Computed values

With r2SCAN, we obtain for Ti4ON3 in Pm-3m a partial DOS of Ti 3d states at EF per eV and Ti atom of 0.81, a partial DOS of O 2p states at EF per eV and O atom of 0.095 and a partial DOS of N 2p states at EF per eV and N atom of 0.11.

Calculations on Ca3Si8P14 in P21/c with r2SCAN yield a CBM effective mass of 1.00 m₀.

Calculations on Tl2ZnSiSe4 in I-42m with r²SCAN+rVV10 yield a CBM effective mass of 0.33 m₀.

With r2SCAN, we obtain for Mg3Rh4B2 in P2/m an electric field gradient (EFG) Vzz at boron nuclei of 0.35 ×10²¹ V/m², a quadrupole asymmetry parameter for boron of 0.03, an absolute value of eQV_zz/h at the boron nucleus of 0.346 MHz and a highest B NQR frequency of 0.173 MHz.

With r²SCAN+rVV10, we obtain for RbZnIF2 in Cmcm an electric field gradient (EFG) Vzz at fluorine nuclei of -6.24 ×10²¹ V/m² and a quadrupole asymmetry parameter for fluorine of 0.51.

Calculations on Ti5Nb2Mo4 in P-1 with r2SCAN yield a real relative permittivity (n² − k²) at 633 nm of -4.5 and an imaginary permittivity ε″ at 633 nm of 25.

With r2SCAN, we obtain for Sr2FeScAsO3 in P4/nmm an elastic stiffness constant C11 of 170 GPa, an elastic stiffness constant C12 of 76.9 GPa, an elastic stiffness constant C13 of 53.7 GPa, an elastic stiffness constant C33 of 124 GPa, an elastic stiffness constant C44 of 54.3 GPa and an elastic stiffness constant C66 of 72.8 GPa.

Calculations on Y3P2Te in P63/mmc with r²SCAN+rVV10 yield a formation energy of -1.87 eV atom⁻¹.

With r²SCAN+rVV10, we obtain for Sc3SbTe2 in Immm a R at λ = 450 nm of 32 %, a R at λ = 550 nm of 29 %, a R at λ = 633 nm of 28 % and a R at λ = 650 nm of 28 %.

Calculations on Ti6IrGa3 in P21/m with r2SCAN yield a ρλ along the worst axis of 43.3 ×10⁻¹⁶ Ω m² and a transport spin polarisation of -2 %.

With r²SCAN+rVV10 shifted to the HSE06 gap, we obtain for C8H12Br4Se in P-1 a calculated absorption onset energy minus bandgap of 0.08 eV, a threshold energy for direct absorption of 10 per micrometer of 3.54 eV, an optical absorption coefficient for vertical transitions at a wavelength of 589 nm of 0.00 per μm and an ideal PCE at 0.5 μm absorber thickness (direct transitions only) of 1.5 %.

Calculations on Y4GeSiC in Cmcm with r2SCAN yield a bare plasma frequency ωpl of 1.37 eV, a √⟨v_F²⟩ of 4.87 ×10⁵ m/s, an interconnect figure of merit ρλ of 136 ×10⁻¹⁶ Ω m², a min. plasma freq. of 1.35 eV, a Drude plasma energy (maximum over directions) of 1.40 eV and a product of resistivity and electron mean free path along the most favourable axis of 132 ×10⁻¹⁶ Ω m².